{"formula": "wurtzite gallium nitride", "case": "Mn_Ga-F_N associate, charge +1, spin 5/2, about Cs symmetry, nucleus: Ga with 4 N at 1.92 to 1.96 Å, 3.08 Å from the atom with the most spin, mean of 2 alike", "xc": "HSE06", "remark": "the isotropic part lacks core polarization", "⁶⁹Ga A-tensor eigenvalue of least magnitude [MHz]": 5.20, "⁶⁹Ga principal hyperfine coupling constant (second largest in magnitude) [MHz]": 5.80, "⁶⁹Ga principal hyperfine coupling constant (largest in magnitude) [MHz]": 7.51}
{"formula": "monoclinic gallium oxide", "case": "Ti_Ga defect, charge 0, spin 1/2, on the Ga site with 6 O at a mean 2.00 Å, about Cs symmetry, nucleus: Ga with 4 O at 1.83 to 1.87 Å, 3.32 Å from the atom with the most spin", "xc": "HSE06", "remark": "the isotropic part lacks core polarization", "⁶⁹Ga A-tensor eigenvalue of least magnitude [MHz]": 3.65, "⁶⁹Ga principal hyperfine coupling constant (second largest in magnitude) [MHz]": 3.78, "⁶⁹Ga principal hyperfine coupling constant (largest in magnitude) [MHz]": 5.46}